DFT-PBEsol predicts that La2NiZnO6 (R-3) (-1.5% uniaxial strain along [0001]) has an a-axis lattice constant of 5.524 Å, a length of lattice vector c of 12.82 Å, a crystallographic density Dx of 7.320 g/cm3, an average nearest-neighbour interatomic distance of 2.000 Å, a min. Ni–1NN distance of 1.877 Å and a maximum distance from Ni to its first-shell neighbors of 1.877 Å. BLYP predicts that tetragonal Zr2Co2In (P4/mbm) has a calculated band gap of 0.00 eV. PET-OMat-S (machine-learned potential) gives trigonal SnSi5C6 (P3m1) a softest optical mode frequency at q = 0 (negative if unstable) of 94.81 1/cm. DFT-PBEsol gives SnPbGe2 (Pmm2) an a-axis lattice constant of 4.288 Å, a cell parameter along the b axis of 4.414 Å, a length of lattice vector c of 6.352 Å, a crystallographic density Dx of 6.508 g/cm3, an average nearest-neighbour interatomic distance of 2.616 Å and a min. Pb–1NN distance of 2.721 Å.